First-principles data

When rhombohedral Al5P2As3 (R3m) is calculated with PBE, the volume is 22.4 Å³ per atom.
When 2-MnP4 (P-1) is calculated with PBE, the energy of formation is -0.40 eV per atom.
When a (110) slab of orthorhombic GeSiO4 (C222_1) (10.2-Å-thick slab) is calculated with vdW-DF-cx, the electron affinity is 4.45 eV.
When a thin (11-20)-oriented layer of HfAl (film thickness ~8 Å) is calculated with PBE (remark: doubtful), the density of states within about 0.2 eV of the Fermi level is 0.622 states/eV per atom.
We ran r2SCAN on YPtGe (F-43m) and found that its volume is 22.0 Å³ per atom.
When the point defect Hf_Si^0 (site 1 of 2) in tetragonal HfZrSi2O8 (I-4m2) (36-site supercell, all Δμ = 0 relative to the elemental phases) is calculated with PET-OMat-S (machine-learned potential), the defect formation energy is 0.91 eV.
When the point defect As_Si in monoclinic Ti2SiGe (C2/m) (20% As doping) is calculated with optB86b-vdW, the density of states within about 0.4 eV of the Fermi level is 0.610 states/eV per atom.
When the point defect Va_Al^0 (next to 4 As) in trigonal Al3As2Sb (P3m1) (24-atom host supercell) is calculated with PBE+D3(BJ), the computed widest gap near the Fermi level is 0.746 eV and the computed gap between filled and empty levels is 0.000 eV.
We ran LDA on a (0001) slab of rhombohedral Y2O3 (R-3c) (12.7-Å-thick slab) and found that its electron affinity is 1.32 eV. As measured, Y2O3 (Ia-3) has an electron affinity of 1.84 eV.
When a (110) slab of CsCl-type HfCo (11.2-Å-thick slab) is calculated with PW91, the computed band gap is 0.00 eV.
We ran PET-MAD-S 1.6 (machine-learned potential) on Lu substituting for Zr in ZrMoS4 (Pmmn) (1 in 4) (remark: doubtful: it includes the strain energy of another functional's geometry) and found that its substitution energy is 0.58 eV.
When tetragonal BaSrZrSnO6 (I4/mmm) is calculated with r2SCAN (remark: doubtful: the cell and its end members may not have kept one structure), the energy of mixing from Ba2ZrSnO6 and Sr2ZrSnO6 in the P4/mmm structure is 2.712 meV/atom.
When the point defect Va_W^0 (site 2 of 4) in trigonal W4Se7Te (P3m1) (36-atom host supercell) is calculated with PBE+D3(BJ), the mean outward shift of the defect site's first shell of neighbours is -0.016 Å and the largest shift of a host atom is 0.046 Å.
We ran AM05 on Si4GeSn3 (P2) and found that its density of states within about 0.4 eV of the Fermi level is 0.061 states/eV per atom.
When a (100) slab of monoclinic Mg2ZnO3 (C2/m) (19.2-Å-thick slab) is calculated with HSE06@PBE, the computed smallest direct gap is 4.269 eV.
We ran SevenNet-0 (machine-learned potential) on Fe substituting for Cu in AgCuAl6 (P4/mmm) (1 in 4) and found that its substitution energy is -0.73 eV.
When a (001) slab of pyrite-type RuSe2 (5.9-Å-thick slab) is calculated with PBE, the electron affinity is 4.29 eV.
We ran PBEsol on the (010) surface of C54 TiSi2 (Fddd) (8.2 Å film) and found that its density of states within about 0.2 eV of the Fermi level is 0.530 states/eV per atom.
We ran PBEsol on a 2D slab of SnBiSbTe4 and found that its electron affinity is 4.44 eV.
When the point defect Va_Ti^0 (site 2 of 2) in hexagonal Ti4InC2Sb (P-6m2) (32-atom host supercell) is calculated with r2SCAN, the density of states within about 0.4 eV of the Fermi level is 0.501 states/eV per atom.
When rhombohedral Zr6CN3 (R3) is calculated with PBE (remark: doubtful), the density of states within about 0.4 eV of the Fermi level is 0.548 states/eV per atom.
We ran rev-vdW-DF2 on the point defect Va_S^0 (site 3 of 4) in orthorhombic WMo3S8 (Pmm2) (24-site supercell, all Δμ = 0 relative to the elemental phases) and found that its defect formation energy is 3.36 eV.
When orthorhombic CoNi3GeSi3 (Imm2) is calculated with MACE-MPA-0 (machine-learned potential) (remark: doubtful: the cell and its end members may not have kept one structure), the energy of mixing from Ni4GeSi3 and Co4GeSi3 in the Amm2 structure is -11.74 meV/atom.
We ran PBEsol on tetragonal LaSi2TaO8 (I-4m2) (remark: without LO-TO splitting) and found that its top optical phonon is 1033 cm⁻¹.